DFT results

freestanding (111)-oriented monoclinic ZrO<sub>2</sub> (P21/c) thin film with a thickness of 6 cation layers, bare surfaces, 1 La_Zr paired with 1 H_i per 49 Å² of cell area, dopants in the cation layer just below the surface by r2SCAN+rVV10 (remark: not checked against measurements) → mean change on doping in the bond vectors of cation layer 1 (counted from the face near the dopants) 0.39 Å, mean change on doping in the bond vectors of cation layer 2 (counted from the face near the dopants) 0.33 Å, mean change on doping in the bond vectors of cation layer 3 (counted from the face near the dopants) 0.08 Å, mean change on doping in the bond vectors of cation layer 4 (counted from the face near the dopants) 0.02 Å, mean change on doping in the bond vectors of cation layer 5 (counted from the face near the dopants) 0.01 Å, mean change on doping in the bond vectors of cation layer 6 (counted from the face near the dopants) 0.00 Å
free-standing HfO<sub>2</sub> slab (parent phase: polar orthorhombic Pca21, orientation: (111), cation layers: 6), 1×2 slab, polar direction c, coverage of 2 OH⁻ (positive face) and 2 H⁺ (negative face) per 90 Å² cell, 1 substitutional Si per cell on the Hf sublattice in the positive face's first cation plane by r2SCAN+rVV10 (remark: not checked against measurements) → mean change on doping in the bond vectors of cation layer 1 (counted from the polarization's positive face) 0.49 Å, mean change on doping in the bond vectors of cation layer 2 (counted from the polarization's positive face) 0.15 Å, mean change on doping in the bond vectors of cation layer 3 (counted from the polarization's positive face) 0.04 Å, mean change on doping in the bond vectors of cation layer 4 (counted from the polarization's positive face) 0.02 Å, mean change on doping in the bond vectors of cation layer 5 (counted from the polarization's positive face) 0.00 Å, mean change on doping in the bond vectors of cation layer 6 (counted from the polarization's positive face) 0.00 Å
unsupported (10-10) nanosheet of 6 cation layers taken from the wurtzite polymorph of GaN (P6_3mc), p(2×1), clean surfaces, 1 In on Ga sites per 33 Å², dopants in the top cation layer by r2SCAN+rVV10 (remark: not checked against measurements) → mean change on doping in the bond vectors of cation layer 1 (counted from the face near the dopants) 0.15 Å, mean change on doping in the bond vectors of cation layer 2 (counted from the face near the dopants) 0.02 Å, mean change on doping in the bond vectors of cation layer 3 (counted from the face near the dopants) 0.00 Å, mean change on doping in the bond vectors of cation layer 4 (counted from the face near the dopants) 0.00 Å, mean change on doping in the bond vectors of cation layer 5 (counted from the face near the dopants) 0.00 Å, mean change on doping in the bond vectors of cation layer 6 (counted from the face near the dopants) 0.00 Å
freestanding (001)-oriented monoclinic ZrO<sub>2</sub> (P21/c) thin film with a thickness of 6 cation layers, bare 2×1 supercell of 54 Å² with 1 Ca substituting for Zr and 1 O vacancy, dopants in cation layer 2 from the surface by r2SCAN+rVV10 (remark: not checked against measurements; includes a move of the O vacancy to the surface) → mean change on doping in the bond vectors of cation layer 1 (counted from the face near the dopants) 0.43 Å, mean change on doping in the bond vectors of cation layer 2 (counted from the face near the dopants) 0.33 Å, mean change on doping in the bond vectors of cation layer 3 (counted from the face near the dopants) 0.06 Å, mean change on doping in the bond vectors of cation layer 4 (counted from the face near the dopants) 0.02 Å, mean change on doping in the bond vectors of cation layer 5 (counted from the face near the dopants) 0.01 Å, mean change on doping in the bond vectors of cation layer 6 (counted from the face near the dopants) 0.01 Å
freestanding (-111)-oriented monoclinic HfO<sub>2</sub> (P21/c) thin film with a thickness of 6 cation layers, bare, Zr_Hf doping, 1 per 44 Å² cell, dopants in the middle of the film by r2SCAN+rVV10 (remark: not checked against measurements) → mean change on doping in the bond vectors of cation layer 1 (counted from the surface, mean of both faces) 0.00 Å, mean change on doping in the bond vectors of cation layer 2 (counted from the surface, mean of both faces) 0.00 Å, mean change on doping in the bond vectors of cation layer 3 (counted from the surface, mean of both faces) 0.01 Å
a free-standing (111) film of 6 cation layers cut from cubic (fluorite, Fm-3m) CeO2, 1×2 cell, bare, doped with 1 Zr for Ce per 102 Å² cell, dopants in the middle layers by r2SCAN+rVV10 (remark: not checked against measurements) → mean change on doping in the bond vectors of cation layer 1 (counted from the surface, mean of both faces) 0.01 Å, mean change on doping in the bond vectors of cation layer 2 (counted from the surface, mean of both faces) 0.01 Å, mean change on doping in the bond vectors of cation layer 3 (counted from the surface, mean of both faces) 0.03 Å
slab model of the tetragonal Hf<sub>0.5</sub>Zr<sub>0.5</sub>O<sub>2</sub> (101) surface (P42/nmc, free-standing, 6 cation layers), indexed on a 3.6 × 3.6 × 5.2 Å cell, Hf and Zr in alternate planes, bare, doped with 1 Si for Hf per 45 Å² cell, dopants in the second cation layer by r2SCAN+rVV10 (remark: not checked against measurements) → mean change on doping in the bond vectors of cation layer 1 (counted from the face near the dopants) 0.46 Å, mean change on doping in the bond vectors of cation layer 2 (counted from the face near the dopants) 0.34 Å, mean change on doping in the bond vectors of cation layer 3 (counted from the face near the dopants) 0.18 Å, mean change on doping in the bond vectors of cation layer 4 (counted from the face near the dopants) 0.06 Å, mean change on doping in the bond vectors of cation layer 5 (counted from the face near the dopants) 0.02 Å, mean change on doping in the bond vectors of cation layer 6 (counted from the face near the dopants) 0.03 Å
substrate-free cubic CeO<sub>2</sub> film (Fm-3m fluorite phase, (111) orientation, 6 cation layers), p(1×2), clean surfaces, 1 Hf on Ce sites per 102 Å², dopants one cation layer below the surface by r2SCAN+rVV10 (remark: not checked against measurements) → mean change on doping in the bond vectors of cation layer 1 (counted from the face near the dopants) 0.03 Å, mean change on doping in the bond vectors of cation layer 2 (counted from the face near the dopants) 0.05 Å, mean change on doping in the bond vectors of cation layer 3 (counted from the face near the dopants) 0.02 Å, mean change on doping in the bond vectors of cation layer 4 (counted from the face near the dopants) 0.01 Å, mean change on doping in the bond vectors of cation layer 5 (counted from the face near the dopants) 0.00 Å, mean change on doping in the bond vectors of cation layer 6 (counted from the face near the dopants) 0.00 Å
free-standing HfO<sub>2</sub> slab (parent phase: polar orthorhombic Pca21, orientation: (100), cation layers: 6), polar c axis, 1×2 surface cell (51 Å²), unpassivated, 1 Ba_Hf + 1 V_O per cell, Ba in the subsurface (second) cation layer by r2SCAN+rVV10 (remark: not checked against measurements; includes a lasting rearrangement of the host) → mean change on doping in the bond vectors of cation layer 1 (counted from the face near the dopants) 0.65 Å, mean change on doping in the bond vectors of cation layer 2 (counted from the face near the dopants) 0.63 Å, mean change on doping in the bond vectors of cation layer 3 (counted from the face near the dopants) 0.17 Å, mean change on doping in the bond vectors of cation layer 4 (counted from the face near the dopants) 0.04 Å, mean change on doping in the bond vectors of cation layer 5 (counted from the face near the dopants) 0.02 Å, mean change on doping in the bond vectors of cation layer 6 (counted from the face near the dopants) 0.01 Å
unsupported (10-10) nanosheet of 6 cation layers taken from the wurtzite polymorph of ZnO (P6_3mc), p(2×1), clean surfaces, 1 substitutional Ga at Zn sites with 1 N at O sites per 34 Å² cell, dopants in the middle of the film by r2SCAN+rVV10 (remark: not checked against measurements) → mean change on doping in the bond vectors of cation layer 1 (counted from the surface, mean of both faces) 0.01 Å, mean change on doping in the bond vectors of cation layer 2 (counted from the surface, mean of both faces) 0.03 Å, mean change on doping in the bond vectors of cation layer 3 (counted from the surface, mean of both faces) 0.07 Å
slab model of the tetragonal Hf<sub>0.5</sub>Zr<sub>0.5</sub>O<sub>2</sub> (101) surface (P42/nmc, free-standing, 6 cation layers), hkl referred to a 3.6×3.6×5.2 Å cell, Hf/Zr alternating planes, clean surfaces, 1 Ba substituting Hf and 1 O vacancy per 45 Å², dopants in the topmost cation layer by r2SCAN+rVV10 (remark: not checked against measurements; the doped film is only metastable) → mean change on doping in the bond vectors of cation layer 1 (counted from the face near the dopants) 0.60 Å, mean change on doping in the bond vectors of cation layer 2 (counted from the face near the dopants) 0.27 Å, mean change on doping in the bond vectors of cation layer 3 (counted from the face near the dopants) 0.10 Å, mean change on doping in the bond vectors of cation layer 4 (counted from the face near the dopants) 0.03 Å, mean change on doping in the bond vectors of cation layer 5 (counted from the face near the dopants) 0.01 Å, mean change on doping in the bond vectors of cation layer 6 (counted from the face near the dopants) 0.02 Å
free-standing HfO<sub>2</sub> slab (parent phase: polar orthorhombic Pca21, orientation: (010), cation layers: 6), polar axis c, 2×1 cell, bare, doped with 2 N for O and 1 O vacancy per 53 Å² cell, dopants in the second cation layer at the face with the higher vacuum level before doping by r2SCAN+rVV10 (remark: not checked against measurements) → mean change on doping in the bond vectors of cation layer 1 (counted from the face with the higher vacuum level before doping) 0.29 Å, mean change on doping in the bond vectors of cation layer 2 (counted from the face with the higher vacuum level before doping) 0.56 Å, mean change on doping in the bond vectors of cation layer 3 (counted from the face with the higher vacuum level before doping) 0.43 Å, mean change on doping in the bond vectors of cation layer 4 (counted from the face with the higher vacuum level before doping) 0.20 Å, mean change on doping in the bond vectors of cation layer 5 (counted from the face with the higher vacuum level before doping) 0.07 Å, mean change on doping in the bond vectors of cation layer 6 (counted from the face with the higher vacuum level before doping) 0.03 Å
a free-standing (001) film of 6 cation layers cut from antipolar orthorhombic (Pbca) HfO2, indexed on a 10.0 × 5.2 × 5.0 Å cell, bare, doped with 2 La for Hf and 1 O vacancy per 52 Å² cell, dopants in the second cation layer by r2SCAN+rVV10 (remark: not checked against measurements; includes a lasting rearrangement of the host) → mean change on doping in the bond vectors of cation layer 1 (counted from the face near the dopants) 1.04 Å, mean change on doping in the bond vectors of cation layer 2 (counted from the face near the dopants) 0.70 Å, mean change on doping in the bond vectors of cation layer 3 (counted from the face near the dopants) 0.28 Å, mean change on doping in the bond vectors of cation layer 4 (counted from the face near the dopants) 0.07 Å, mean change on doping in the bond vectors of cation layer 5 (counted from the face near the dopants) 0.04 Å, mean change on doping in the bond vectors of cation layer 6 (counted from the face near the dopants) 0.03 Å
slab model of the tetragonal HfO<sub>2</sub> (101) surface (P42/nmc, free-standing, 6 cation layers), indexed on a 3.6 × 3.6 × 5.2 Å cell, with 2 H2O taken up on each face, doped with 2 Y for Hf and 1 O vacancy per 45 Å² cell, dopants in the outermost cation layer at the face with the lower vacuum level before doping by r2SCAN+rVV10 (remark: not checked against measurements; includes the doped film's leaving its phase; sensitive to the arrangement of H) → mean change on doping in the bond vectors of cation layer 1 (counted from the face with the higher vacuum level before doping) 0.08 Å, mean change on doping in the bond vectors of cation layer 2 (counted from the face with the higher vacuum level before doping) 0.19 Å, mean change on doping in the bond vectors of cation layer 3 (counted from the face with the higher vacuum level before doping) 0.36 Å, mean change on doping in the bond vectors of cation layer 4 (counted from the face with the higher vacuum level before doping) 0.47 Å, mean change on doping in the bond vectors of cation layer 5 (counted from the face with the higher vacuum level before doping) 0.50 Å, mean change on doping in the bond vectors of cation layer 6 (counted from the face with the higher vacuum level before doping) 0.51 Å
slab model of the tetragonal HfO<sub>2</sub> (101) surface (P42/nmc, free-standing, 6 cation layers), hkl referred to a 3.6×3.6×5.2 Å cell, p(1×2) surface cell, clean surfaces, 2 Al substituting Hf and 1 O vacancy per 89 Å², dopants in the topmost cation layer by r2SCAN+rVV10 (remark: not checked against measurements) → mean change on doping in the bond vectors of cation layer 1 (counted from the face near the dopants) 0.58 Å, mean change on doping in the bond vectors of cation layer 2 (counted from the face near the dopants) 0.36 Å, mean change on doping in the bond vectors of cation layer 3 (counted from the face near the dopants) 0.27 Å, mean change on doping in the bond vectors of cation layer 4 (counted from the face near the dopants) 0.18 Å, mean change on doping in the bond vectors of cation layer 5 (counted from the face near the dopants) 0.13 Å, mean change on doping in the bond vectors of cation layer 6 (counted from the face near the dopants) 0.14 Å
a free-standing (101) film of 6 cation layers cut from tetragonal (P42/nmc) Hf0.5Zr0.5O2, indexed on a 3.6 × 3.6 × 5.2 Å cell, Hf and Zr in alternate planes, with 2 H2O taken up on each face, doped with 1 La for Hf and 1 interstitial H per 45 Å² cell, dopants in the middle layers by r2SCAN+rVV10 (remark: not checked against measurements; sensitive to the arrangement of H) → mean change on doping in the bond vectors of cation layer 1 (counted from the face with the higher vacuum level before doping) 0.09 Å, mean change on doping in the bond vectors of cation layer 2 (counted from the face with the higher vacuum level before doping) 0.17 Å, mean change on doping in the bond vectors of cation layer 3 (counted from the face with the higher vacuum level before doping) 0.25 Å, mean change on doping in the bond vectors of cation layer 4 (counted from the face with the higher vacuum level before doping) 0.39 Å, mean change on doping in the bond vectors of cation layer 5 (counted from the face with the higher vacuum level before doping) 0.17 Å, mean change on doping in the bond vectors of cation layer 6 (counted from the face with the higher vacuum level before doping) 0.12 Å